Simulation summary

PET-OMAD-S (machine-learned potential) gives a neutral S-on-Pd antisite in PdAgS4 (P2/c) (24-atom cell, from the pure elements) (remark: doubtful: the cell's symmetry or starting geometry may have kept it from a lower structure) a formation enthalpy of 1.47 eV.
HSE06 gives the (10-10) surface of hcp Ba (P63/mmc) (3.8 Å film) an electronic density of states near the Fermi level (within about 0.2 eV) of 2.111 states/eV per atom.
r2SCAN predicts that a (010) thin film of Ca1 O3 (about 9 Å thick) has a computed direct band gap of 3.001 eV.
MACE-MPA-0 (machine-learned potential) gives Cr1 Mn3 Ni2 (Amm2) a formation enthalpy of 0.04 eV atom⁻¹.
HSE06 predicts that F6 Ga1 Nb1 (001) (Fm-3m) (9.0 Å film) has a computed VBM–CBM gap of 4.34 eV.
HSE06 predicts that Al3 Si2 Y2 (C2/m) has an electronic density of states near the Fermi level (within about 0.4 eV) of 0.238 states/eV per atom.
r2SCAN predicts that oxygen-site phosphorus (P(O)) in Cd1 O3 Pb1 (R-3) (1 in 18) has a computed energy separation between the highest filled and lowest empty states of 0.000 eV.
PBEsol predicts that Cu1 Pt4 (R-3m) has an electronic density of states near the Fermi level (within about 0.2 eV) of 1.323 states/eV per atom, a Hill shear modulus of 73.34 GPa, an isotropic Young's modulus in the Voigt–Reuss–Hill (VRH) scheme of 201.5 GPa, an elastic stiffness coefficient c11 of 420.8 GPa, an elastic stiffness coefficient c12 of 208.5 GPa and an elastic stiffness coefficient c13 of 190.9 GPa.